First-principles data

Task: estimate the HSE06 result for Ca2YAgAsBr5 (P-3m1, trigonal).
Answer: calculated minimum direct band gap 2.53 eV and calculated band gap with SOC 2.26 eV

Q: What does r2SCAN give for silicon disulfide (SiS2) (P42/nmc, tetragonal)?
A: The E_form is -0.72 eV per atom.
Experiment gives SiS2 (Ibam) a formation enthalpy of -250.6 kJ/mol (298 K).

Task: estimate the HSE06 result for RbTaTeO6 (Imma, orthorhombic).
Answer: total magnetic moment per atom 0.00 μB per atom

Q: What does r²SCAN+rVV10 give for a (111)-oriented SrSn2Bi surface (P4/mmm, tetragonal)?
A: The surface energy γ is 0.48 J/m2.

Q: What does r2SCAN give for ordered Sr2Zr1.5Ti1.5O8 (C2, monoclinic)?
A: The mean atomic volume is 13.0 Å³ per atom.

Task: estimate the r2SCAN result for Sc2SiSe (Cmcm, orthorhombic).
Answer: density 4.27 g/cm^3, cohesive energy 5.18 eV per atom and total density of states (TDOS) at EF 0.446 per eV per atom

Q: What does r2SCAN give for a (001)-oriented SrYNiGa3 surface (I-4m2, tetragonal) (spin polarization neglected)?
A: The surface energy γ is 0.31 J/m2.

Q: What does r2SCAN give for Hf2BN (R3m, rhombohedral)?
A: The E_form is -1.35 eV per atom.

Task: estimate the HSE06 result for gadolinium iodide (GdI3) (R-3, rhombohedral).
Answer: calculated band gap 3.66 eV

Task: estimate the r²SCAN+rVV10 result for ScPd2 (P6222).
Answer: average surface energy γ_avg of the Wulff particle 1.88 J/m2, percentage of total facet area from the dominant form in the equilibrium morphology 39 %, particle flatness (Wulff model) 1, elongation of the equilibrium crystal shape 1.02, degree of sphericity of the equilibrium crystal habit 0.97 and E_form (5 nm NP) -0.627 eV per atom

Task: estimate the r2SCAN result for Pt2AuSn2Te2 (P-3m1).
Answer: rigidity modulus 22 GPa and Young's modulus E 57 GPa

Q: What does r2SCAN give for the (0001) surface of Th2CuAl2Si3 (P3m1)?
A: The surface energy γ is 0.90 J/m2.

Q: What does r2SCAN give for MgAuW3N5 (R3m, rhombohedral)?
A: The E_form is -0.60 eV per atom.

Task: estimate the r2SCAN result for BaTi6O12 (R-3).
Answer: max. atomic moment 0.22 μB and net magnetization 0.10 T

Q: What does r2SCAN give for Th4Te5 (I4/m, tetragonal)?
A: The mean atomic volume is 33.6 Å³ per atom.

Task: estimate the r²SCAN+rVV10 result for a (110)-oriented HfTaOs2 surface (Fm-3m, cubic).
Answer: WF 4.67 eV